ωB97M-V//ωB97X-D3(BJ) gives gaseous Mo(NtBu)(NH2)2 (name: diamido(tert-butylimido)molybdenum) (remark: a ground state's spin is unsure) a singlet-to-triplet electronic energy change of 0.01 eV.